{"compound": "hexagonal BaTiS3", "space_group": "P63/mmc", "method": "r2SCAN+rVV10", "density [g/cm³]": 4.10, "energy above competing phases [meV/atom]": 11, "cohesive energy [eV/atom]": 5.24, "states at Fermi level [per eV per atom]": 0.06}